Computed values

Compound  Symmetry  System  Functional  Remark  Result  experimental value
InGa2AlO6  P1  -  PBE0  -  atomic volume 10.3 Å³ per atom  -
Sc2MnFeAu8  I4/mmm  -  r²SCAN+rVV10  -  formation energy -0.48 eV per atom  -
SnSSe  Cc  -  DFT-r2SCAN  without LO-TO splitting  ω_max(Γ) 347 cm-1  -
TiRuAl4  Amm2  -  DFT-PBEsol  -  ρ(300 K) 19.8 μΩ-cm  -
HfZrCu  P4/mmm  -  r²SCAN+rVV10  -  atomic volume 18.7 Å³ per atom  -
In5GaAs6  P-4m2  at the lattice parameters of In5GaP6  DFT (LDA)  -  calculated bandgap 0.20 eV  -
MnAu4  I4/m  -  DFT-r2SCAN  -  total magnetic moment per atom 0.87 μB per atom  saturation moment per atom 0.83 μB (Ni4Mo type, extrapolated to 0 K)
CdCuOS  P4/nmm  +0.75% biaxial strain in the (100) plane  r²SCAN+SOC  -  average DOS within approximately ±0.2 eV of the Fermi level 0.243 states/eV per atom; strain energy 0.476 meV atom⁻¹; average in-plane normal stress (+ tensile, − compressive) 0.729 GPa  -